ordered Hf2In0.5Ga0.5 in #12 by PET-OMat-S (machine-learned potential) → lowest optical phonon at the zone centre (negative if imaginary) 29.84 cm⁻¹